When rock-salt MgO with 2 Al for Mg and 1 Mg vacancy in 16 formula units (lowest arrangement found, stress-free, space group I4/mmm) is calculated with r²SCAN+rVV10 (remark: not checked against measurements), the average length of the bonds to magnesium is 2.081 Å, the length of the shortest bond to any magnesium atom is 1.957 Å, the Mg effective coordination number is 5.9, the maximum atomic displacement of Mg relative to its ideal position is 0.06 Å, the average length of the bonds to aluminum is 1.930 Å and the length of the shortest bond to any aluminum atom is 1.838 Å.